With GGA-PBEsol, we obtain for tetragonal AgAuHgSiTe<sub>4</sub> in I-4 (remark: doubtful: it includes the strain energy of another functional's geometry) an enthalpy of mixing ΔH<sub>mix</sub> from the I-42m end members Ag<sub>2</sub>HgSiTe<sub>4</sub> and Au<sub>2</sub>HgSiTe<sub>4</sub> of 0.887 meV per atom.